1. bixbyite indium oxide (space group #206), Ga_{In}–Mo_{In} center, charge +2, spin 1/2, on the In site with 6 O at a mean 2.19 Å and the In site with 6 O at a mean 2.19 Å, about C1 symmetry, nucleus: Mo with 6 O at 1.82 to 2.21 Å, part of the defect and with the most spin: PBEsol on HSE06 geometries (remark: not checked against measurements) CQ(⁹⁵Mo) -2.70 MHz
2. diamond-cubic Ge (space group Fd-3m), Mo on Ge's site, at the measured lattice, charge 0, spin 1, about Td symmetry, nucleus: Mo with 4 Ge at 2.48 to 2.49 Å, part of the defect and with the most spin: PBEsol on HSE06 geometries (remark: not checked against measurements) CQ(⁹⁵Mo) 0.00 MHz